Calculated properties

PBE gives TiC on 1.8 nm HfO2 and 0.74 nm SiO2, oxygen plane with 1 N a work of separation per unit area of 4.79 J/m^2.
PBE gives MoC/HfO2 (2.2 nm)/SiO2 (1 nm) with 2 La in the cap plane and 4 Ti in the contact plane a work of separation per unit area of 5.35 J/m^2.
PBE gives the NiSi2–Si junction (type B, doping density N = 3 × 10²⁰ cm⁻³) a work of separation per unit area of 2.28 J/m^2, a Fermi level depth in the slab's bands of 0.00 eV and a log₁₀(p-type contact resistivity ρc) of -9.06 Ω cm².
PBEsol rigid separation predicts that the 2.6 nm HfO2 film on 0.5 nm SiO2 with a top electrode of WC and 2 C in the oxygen atomic layer has a work of separation per unit area of 7.75 J/m^2.